Calculated properties

Ga2Al2PAs3 (Fmm2) / DFT-r2SCAN / calculated direct band gap 1.740 eV
BaCa5Ga2O2 (I4/mmm) / DFT-PBEsol / volume per atom 22.6 Å^3/atom
Rb2PbCd2Se4 (C2/m) / DFT-PBEsol / lowest zone-center optical phonon frequency (negative if imaginary) 35.12 cm^-1
Hf4Al (I4/m) / optB88-vdW / formation enthalpy -0.13 eV/atom
LaTi5Al4 (P4/mmm) / PBEsol+DMFT / largest long-lived d-shell local moment in the paramagnetic state 0.289 μ_B / largest instantaneous d-shell magnetic moment 1.679 μ_B / effective mass enhancement 1.236
TiVCSi (Pmm2) / DFT-PBEsol / volume per atom 12.4 Å^3/atom
FeCo2AlC (P4/mmm), +1% (100) biaxial strain / MACE-MPA-0 (machine-learned potential) (remark: without LO-TO splitting) / highest phonon wavenumber at q = 0 (without LO–TO splitting) 577 cm^-1
RbBe2F5 (C2), shear strain of +1.5% between the [010] and [100] directions / DFT-HSE06 / calculated bandgap 9.61 eV
CuAg (Pmmn) / EAM (force field) (remark: without LO-TO splitting) / highest phonon wavenumber at q = 0 (without LO–TO splitting) 202 cm^-1
rutile-type ZrO2 (P42/mnm) / HSE06+BSE / exciton binding energy (lowest direct state) 0.396 eV / BSE refractive index at 589 nm 2.271; vs expt.: ZrO2 (cubic, Fm-3m): refractive index = 2.18 (single crystal, at 589 nm, synthetic gem cubic zirconia)
Te2SeSO8 (Cm), +2% (010) biaxial strain / PET-OMat-S (machine-learned potential) / volume per atom 17.0 Å^3/atom
Cs2SrZnBr6 (Fm-3m) / DFT-HSE06 / calculated bandgap 4.13 eV